{"compound": "Ca5BC4Cl3", "space_group": "Cmcm", "method": "DFT (r2SCAN)", "ΔH_f [eV atom⁻¹]": -1.16}
{"compound": "MgSi", "space_group": "Cmcm, #63", "method": "DFT (r2SCAN)", "Re(ε) at 633 nm": 16, "absorptive part ε_2 of the complex permittivity for 633 nm light": 14}
{"compound": "La2CuIn3", "space_group": "Pmm2, #25", "method": "DFT (r2SCAN)", "mean Bader charge on lanthanum atoms [e]": 1.38, "mean Bader charge on copper atoms [e]": -0.61, "mean Bader charge on indium atoms [e]": -0.72}
{"compound": "RbTlTcBr6", "space_group": "C2/c", "method": "r2SCAN+rVV10 shifted to the HSE06 gap", "calculated blueshift of the absorption onset from the bandgap [eV]": 0.02, "direct optical absorption onset E_onset at 10 μm⁻¹ [eV]": 2.54, "α_direct at λ = 589 nm [per μm]": 0.00, "photovoltaic efficiency limit of a 0.5 μm film from direct optical transitions [%]": 12.8}
{"compound": "KSrLaCl6", "space_group": "P-31c, #163", "method": "r2SCAN+rVV10 shifted to the HSE06 gap", "direct optical absorption onset E_onset at 1 μm⁻¹ [eV]": 6.69, "calculated blueshift of the absorption onset from the bandgap [eV]": 0.13, "direct optical absorption onset E_onset at 10 μm⁻¹ [eV]": 7.06, "α_direct at λ = 589 nm [per μm]": 0.00, "photovoltaic efficiency limit of a 0.5 μm film from direct optical transitions [%]": 0.0}
{"compound": "Sr2AgAu3Sn4", "space_group": "P-4m2, #115", "method": "DFT (r2SCAN)", "spectral position of the reflectivity minimum [nm]": 550, "R_min at the reflectivity dip [%]": 42}
{"compound": "Cd4BeSe5", "space_group": "I-4, #82", "method": "r2SCAN + SOC", "valence-band Δ_SO [eV]": 0.37, "spin splitting ΔE_VB [meV]": 0.00, "conduction band spin-splitting energy [meV]": 0.00}
{"compound": "SrMnOS", "space_group": "Pnma, #62", "method": "DFT (r2SCAN)", "mean atoms-in-molecules (AIM) basin volume for Sr [Å3]": 18.3, "mean atoms-in-molecules (AIM) basin volume for Mn [Å3]": 13.5, "mean atoms-in-molecules (AIM) basin volume for O [Å3]": 16.7, "mean atoms-in-molecules (AIM) basin volume for S [Å3]": 32.0}
{"compound": "Na4AgBr5", "space_group": "Immm", "method": "r2SCAN+rVV10 shifted to the HSE06 gap", "a-axis refractive index at 589 nm": 1.81, "refractive index at 589 nm for light polarized along b": 1.83, "index of refraction along c at a wavelength of 589 nm": 1.81}
{"compound": "HfNbSb", "space_group": "Pmmn, #59", "method": "DFT (r2SCAN)", "D(E_F) with spin-orbit interaction [per eV per atom]": 0.34}
{"compound": "SrY2S3", "space_group": "P-3m1", "method": "DFT (r2SCAN)", "nearest-neighbour bond length d(Y–S) [Å]": 2.75, "nearest-neighbour bond length d(Sr–S) [Å]": 2.95}
{"compound": "Cu2MgInS4", "space_group": "I-42m, #121", "method": "hybrid DFT (HSE06)", "magnitude of the largest Cu magnetic moment within atomic spheres [μB]": 0.24}